Calculated properties

| formula | system | method | remark | surface excess energy per unit area relative to the parent crystal, averaged over both sides [J m-2] | E_rel (reference: bulk monoclinic P21/c) [meV per cation] | electron potential energy in vacuum outside the positive polar surface minus that outside the negative one [eV] |
|---|---|---|---|---|---|---|
| polar o-phase (Pca21) ZrO2 (001) film with 8 layers of metal ions and vacuum on both sides | polar axis c, in-plane lattice relaxed, with areas as cut, bare, faces named by its polarization as cut | r2SCAN on r2SCAN+rVV10 geometries | not checked against measurements; the film left that phase as it relaxed, and what it became depends on the search | 1.212 | 302.4 | 0.00 |